crystal, system, method, remark, result
In at the coincidence interface of Mo(110) with β-Si3N4(0001), "one solute atom per 1.05 nm², matched at 15:2 surface cells, rotated by 19.5°, Si3N4 strained by 3.6% and 1.5%", r2SCAN meta-GGA, "not checked against measurements; an idealized interface, with no sites tried inside the Si3N4; the fracture surfaces are metastable", free-surface segregation energy from a substitutional site in bulk Mo (negative if bound) (solute on the Mo fracture surface) -2.24 eV
interstitial Ga in amorphous MoN, "inserted into the largest voids, then relaxed, average over sites", PBEsol on r²SCAN geometries, not checked against measurements; a learned potential made the glass, solution energy (against bulk Ga) 0.16 eV